{"compound": "antifluorite Li2S (111)", "method": "r2SCAN meta-GGA", "ionization energy [eV]": 4.80}
{"compound": "Rb3Na2SiP3 (001)", "space_group": "P2_1/c", "method": "r2SCAN meta-GGA", "ionization energy [eV]": 1.62}
{"compound": "TiV2O4 (120)", "space_group": "Imma", "method": "r²SCAN+U", "ionization energy [eV]": 3.01}
{"compound": "Li15Mn4O(PO4)3P4 (001)", "space_group": "P2", "method": "r2SCAN meta-GGA", "ionization energy [eV]": 4.04}
{"compound": "CaMg3Zn2P4 (01-12)", "space_group": "P-3m1", "method": "r2SCAN meta-GGA", "ionization energy [eV]": 4.18}
{"compound": "Cd3InCr8AsS15", "space_group": "Pm", "system": "(010) surface", "method": "r2SCAN meta-GGA", "ionization energy [eV]": 5.28}
{"compound": "BaCl2", "space_group": "R-3m", "system": "(11-20) surface", "method": "r²SCAN+rVV10", "ionization energy [eV]": 6.98}
{"compound": "MgZnGa2AlAs3S2 (11-20)", "space_group": "R3m", "method": "r2SCAN meta-GGA", "ionization energy [eV]": 5.26}
{"compound": "MnSb2O6", "space_group": "P-31m", "system": "(0001) surface", "method": "r2SCAN meta-GGA", "ionization energy [eV]": 5.91}
{"compound": "Cs8MoAs14S4 (10-3)", "space_group": "C2", "method": "r²SCAN+rVV10", "ionization energy [eV]": 3.13}
{"compound": "GeO2 (011)", "space_group": "Pnma", "method": "r2SCAN meta-GGA", "ionization energy [eV]": 8.77}
{"compound": "K2Na3SiP3", "space_group": "P21/c", "system": "(101) surface", "method": "r2SCAN meta-GGA", "ionization energy [eV]": 2.68}